r²SCAN+rVV10 predicts that OH-terminated a-SiO2 (rearranged) after substitution of F for 1.4 OH per nm² (A = 1.45 nm² per surface cell) (remark: from a provisional projection; one patch of a glass that a learned potential made) has a pre-modification mean ICOHP of the back bonds to O that survive, at surface Si that becomes bonded to 1 added F of -8.81 eV and an avg. ICOHP (Si–O back bonds, intact), after modification, surface Si bound to 1 added F of -8.96 eV.